First-principles data

Task: estimate the DFT-r2SCAN result for Co<sub>4</sub>B<sub>3</sub>P (P2<sub>1</sub>/m).
Answer: net magnetic moment μ 0.00 μB/atom

Q: What does r²SCAN+U give for CrK<sub>3</sub>O<sub>4</sub> (Fmm2)?
A: The net magnetic moment μ is 0.00 μB/atom.

Q: What does r²SCAN+rVV10 give for ThSiAs (P4/nmm)?
A: The net magnetic moment μ is 0.00 μB/atom.

Q: What does DFT-r2SCAN give for Pb<sub>2</sub>BaF<sub>6</sub> (I4/mmm)?
A: The net magnetic moment μ is 0.00 μB/atom.

Q: What does DFT-PBE give for Ta3Ru5B2 (P4/mbm)?
A: The net magnetic moment μ is 0.00 μB/atom.

Q: What does r²SCAN+rVV10 give for MgAl2S4 (Pc)?
A: The net magnetic moment μ is 0.00 μB/atom.

Q: What does DFT-r2SCAN give for Au<sub>3</sub>LiNa<sub>4</sub>O<sub>4</sub> (Fmm2)?
A: The net magnetic moment μ is 0.00 μB/atom.

Q: What does r²SCAN+U give for CoO<sub>2</sub>H (R3m)?
A: The net magnetic moment μ is 0.00 μB/atom.

Q: What does DFT-PBE give for ZnCuKSe<sub>2</sub> (I-4m2)?
A: The net magnetic moment μ is 0.00 μB/atom.

Task: estimate the r²SCAN+U result for LiNbO3-type ULiO<sub>3</sub>.
Answer: net magnetic moment μ 0.00 μB/atom

Task: estimate the DFT-r2SCAN result for Hf<sub>2</sub>CN (I4<sub>1</sub>/amd).
Answer: net magnetic moment μ 0.00 μB/atom

Q: What does DFT-r2SCAN give for Ti(TeO3)2 (P21)?
A: The net magnetic moment μ is 0.00 μB/atom.

Q: What does r²SCAN+rVV10 give for Pt<sub>3</sub>ZnO<sub>6</sub> (Cmmm)?
A: The net magnetic moment μ is 0.00 μB/atom.

Task: estimate the DFT-r2SCAN result for GdNiB4 (Cmmm).
Answer: net magnetic moment μ 1.18 μB/atom

Task: estimate the DFT-r2SCAN result for CsTl3F4 (Cm).
Answer: net magnetic moment μ 0.00 μB/atom

Q: What does DFT-r2SCAN give for Re<sub>2</sub>WC (Pnma)?
A: The net magnetic moment μ is 0.00 μB/atom.